Computed values

- single oxygen vacancy near the interface between (100)-oriented orthorhombic Hf0.5Zr0.5O2 and the amorphous SiO2 beneath it, d_int = 5.7 Å (in a-SiO2, from interface #1): TASK (remark: one site in one model; shallow levels aren't counted; includes a wider rearrangement of the stack) stable charge state with the Fermi level at the VBM of orthorhombic Hf0.5Zr0.5O2 2 e, favored charge state at E_F = E_C of orthorhombic Hf0.5Zr0.5O2 0.00 e
- single oxygen vacancy near the interface between (100)-oriented orthorhombic Hf0.5Zr0.5O2 and the amorphous Al2O3 beneath it, 0.1 Å into the orthorhombic Hf0.5Zr0.5O2 from interface 2, at a site bonded to 1 Al + 1 Hf + 1 Zr: HISS (remark: one site in one model; shallow levels aren't counted) stable charge state with the Fermi level at the VBM of orthorhombic Hf0.5Zr0.5O2 2 e, favored charge state at E_F = E_C of orthorhombic Hf0.5Zr0.5O2 0.00 e